| Formula | Symmetry | Case | Functional | E$_{vac}$ − E$_{F}$ [eV] |
|---|---|---|---|---|
| (001) Pd$_{2}$Ni surface | I4/mmm, #139 | slab thickness = 5.4 Å | PBEsol | 5.1 |